Computed values

hybrid DFT (HSE06) gives KNaLiP₇ in Pbca a calculated lowest direct bandgap of 2.83 eV.